{"formula": "amorphous indium gallium zinc oxide with an atomic ratio of In:Ga:Zn = 3:1:2", "case": "Zn atom (bonded to 4 O at 1.97 to 2.04 Å), pristine structure from quench run 3", "xc": "r2SCAN meta-GGA", "remark": "such values missed their lab check; a learned potential made the glass", "nuclear quadrupole coupling constant C_Q of ⁶⁷Zn [MHz]": 13.4, "EFG asymmetry parameter η": 0.47}
{"formula": "amorphous InGaZnO4 quenched at 3 K/ps", "case": "Zn atom (bonded to 5 O; 2.61 Å from the defect) at interstitial H (charge -1; as a hydroxyl; nearest metals Zn at 2.5 Å, Zn at 2.6 Å, Ga at 2.7 Å, Zn at 2.8 Å and Ga at 3.2 Å)", "xc": "HSE06 on r2SCAN geometries", "remark": "such values missed their lab check; a learned potential made the glass; metals trap two of the electrons, and in HSE06 such forms are almost never as stable as charge +1; includes a lasting rearrangement of the glass; the sign means little, as η is near 1", "nuclear quadrupole coupling constant C_Q of ⁶⁷Zn [MHz]": -19.8}
{"formula": "amorphous indium gallium zinc oxide with an atomic ratio of In:Ga:Zn = 1:3:2", "case": "Zn atom (bonded to 4 O; 2.75 Å from the defect) at interstitial H (charge +1; as a hydroxyl; nearest metals Ga at 2.3 Å, Zn at 2.4 Å, Zn at 2.7 Å, Zn at 2.7 Å and Ga at 3.2 Å)", "xc": "r2SCAN meta-GGA", "remark": "such values missed their lab check; a learned potential made the glass", "nuclear quadrupole coupling constant C_Q of ⁶⁷Zn [MHz]": 45.2, "EFG asymmetry parameter η": 0.67}
{"formula": "amorphous In-Ga-Zn oxide (In:Ga:Zn = 1:1:2)", "case": "Zn atom (bonded to 4 O at 1.93 to 2.09 Å), defect-free, quenched sample 2", "xc": "r2SCAN with semicore states", "remark": "such values missed their lab check; a learned potential made the glass; the sign means little, as η is near 1", "nuclear quadrupole coupling constant C_Q of ⁶⁷Zn [MHz]": -16.1}